Computed values

According to DFT (PBE), S substituting for N (site 2 of 2) in β-Si3N4 in P63/m (1 in 24) has an a-axis length of 7.732 angstrom, a unit cell dimension c of 2.958 angstrom, a mean dopant-site bond length (CN = 3) of 2.156 angstrom and a relative variation of the volume per atom of 3.014 %.